Simulation summary

## VTe2 in P63mc, #186
rev-vdW-DF2 results
ΔEf: -0.30 eV/atom

## In2B3N3P2 in R3m, #160
rev-vdW-DF2 results
ΔEf: 0.06 eV/atom